formula; space group; system; functional; remark; calculated band gap [eV]; measured
CuAu-ordered InGaSb₂; -; uniaxially strained by +1% along [110]; SCAN; -; 0.00; unstrained Ga0.5In0.5Sb (alloy, F-43m): band gap 0.34 eV
AgCuCoSn; Pmm2; -; LAK; -; 0.00; -
orthorhombic BaSrHfZrO₆; No. 47; -; HSE06; -; 4.90; -
ZrSi3O8; P3m1; on the lattice of TiSi3O8; PBEsol; doubtful; 4.68; -
LaCoAgSi2; I-4m2; -; PBEsol; -; 0.00; -
trigonal AlCu₂InO₄; No. 164; -; HSE06; -; 1.98; -
monoclinic Ge₃Si₅; No. 8; -; GLLB-SC; -; 0.53; -
orthorhombic InB₃N₃P; No. 25; -; HSE06@PBE; doubtful: the step to a band edge, which was taken from another method's bands, may not hold here; 1.43; -
MgCdTe2; P3m1; -; r2SCAN; -; 1.84; -
trigonal Sc₂AlN₃; No. 164; P3̄m1 atomic arrangement with 33% mixed pairs; LDA; -; 0.25; -
cubic PbZrO₃; No. 221; Pmmm initial structure; HSE06@PBE; -; 3.50; -
trigonal Mg₃CdZn₂Se₆; No. 156; sheared by +3.38% between the [11̄00] and [0001] axes; HSE06@PBE; -; 2.04; -
tetragonal AgCuAu; No. 107; -; PBE; -; 0.00; -
arsenopyrite FeAsS; -; -2% (100) biaxial strain; PBE; doubtful: the k-points may have missed a band edge, or a crossing of bands; 0.77; unstrained FeAsS (P21/c): band gap 0.78 eV
AgCu5Al2; R-3m; -; PBE+SOC; -; 0.00; -
monoclinic AlTaO₄; No. 15; +2.25% (001) biaxial strain; PBEsol; -; 3.40; -